First-principles data

crystal	system	theory	remark	result
otherwise H-covered Ge(110)	reaction PCl3(g) → PCl2* + Cl* (dissociative adsorption) at two bonded surface atoms (bare Ge and bare Ge), 1.36 nm² cell	transition-state theory on rev-vdW-DF2//r²SCAN+rVV10	r2SCAN+rVV10 missed its lab check on barriers; a lower path may exist	log10 of the reaction rate per free site in s⁻¹ from the gas at 1 Torr and 300 °C 1.0; log10 of the reaction rate per free site in s⁻¹ from the gas at 1 Torr and 400 °C 1.0; log10 of the reaction rate per free site in s⁻¹ from the gas at 1 Torr and 500 °C 1.1; log10 k (s⁻¹) for barrier crossing from the adsorbed state, 300 °C 9.7; log10 k (s⁻¹) for barrier crossing from the adsorbed state, 400 °C 10.2; log10 k (s⁻¹) for barrier crossing from the adsorbed state, 500 °C 10.5
a-SiO2 (4.1 OH/nm²)	reaction O-H* + SiMe2Cl2 → O-SiMe2Cl* + HCl (first ligand exchange), cell area 1.45 nm²	transition-state theory on rev-vdW-DF2//r²SCAN+rVV10	r2SCAN+rVV10 missed its lab check on barriers; one patch of a glass that a learned potential made	log10 of the reaction rate per free site (s⁻¹) from the gas phase at 1 Torr and 100 °C -7.0; log10 of the reaction rate per free site (s⁻¹) from the gas phase at 1 Torr and 200 °C -5.4; log10 of the reaction rate per free site (s⁻¹) from the gas phase at 1 Torr and 300 °C -4.4; log10 of the reaction rate per free site (s⁻¹) from the gas phase at 1 Torr and 400 °C -3.7; log10 k for the surface reaction of the adsorbed reactant (k in s⁻¹, 100 °C) -5.5; log10 k for the surface reaction of the adsorbed reactant (k in s⁻¹, 200 °C) -1.9
NH2/NH-terminated β-Si3N4(0001) (6.0 and 6.0 nm⁻², respectively)	reaction Si-N-H* + WF6 → Si-N-WF5* + HF (next cycle's ligand exchange; following N-H* + SiCl4 → N-SiCl3* + HCl and then N-SiCl3* + NH3 → N-SiCl2(NH2)* + HCl and then N-SiCl2(NH2)* + NH3 → N-SiCl(NH2)2* + HCl and then N-SiCl(NH2)2* + NH3 → N-Si(NH2)3* + HCl; the grafted Si is bonded to one NH of the surface), cell area 1.50 nm²	transition-state theory on r²SCAN+rVV10	this method missed its lab check on barriers	log10 of the reaction rate per free site (s⁻¹) from the gas phase at 1 Torr and 200 °C 0.2; log10 of the reaction rate per free site (s⁻¹) from the gas phase at 1 Torr and 300 °C 0.1; log10 of the reaction rate per free site (s⁻¹) from the gas phase at 1 Torr and 400 °C 0.0; log10 k for the surface reaction of the adsorbed reactant (k in s⁻¹, 100 °C) -1.0; log10 k for the surface reaction of the adsorbed reactant (k in s⁻¹, 200 °C) 2.0; log10 k for the surface reaction of the adsorbed reactant (k in s⁻¹, 300 °C) 4.0